Calculated properties

* a-InGaZnO<sub>4</sub> (cooling rate 270 K/ps), In atom (bonded to 5 O; 3.09 Å from the defect) at interstitial H (charge +1; as a hydroxyl; nearest metals In at 2.7 Å, Zn at 2.8 Å, In at 2.8 Å, In at 3.1 Å and In at 3.1 Å): r²SCAN (remark: not checked against measurements; a learned potential made the glass; includes a lasting rearrangement of the glass; without the cell's charged background, about 0.2 eV higher per unit of positive charge; with the core hole its sign may differ) initial-state In 1s binding-energy shift (relative to its element's mean in the defect-free film) 0.10 eV, initial-state In 1s binding-energy shift (relative to the same atom without the defect) -0.38 eV